HSE06+D3 run on trigonal SnPt2Se6 (P-31m), 2D form, 1 monolayer finished: CBM effective mass = 0.48 m_0
DFT-HSE06 run on ScTaFe4 (F-43m), neutral Ta-on-Sc antisite, 24-atom cell, from the pure elements (remark: doubtful: it includes the strain energy of another functional's geometry) finished: E_form = 0.2 eV
rev-vdW-DF2 run on Ge2TeSSe2 (P21) finished: cell volume per atom = 28 Å³ per atom
DFT-r2SCAN run on orthorhombic V3W2Mo3 (100) surface (Immm), film thickness 6.1 Å finished: vacuum work function = 4.1 eV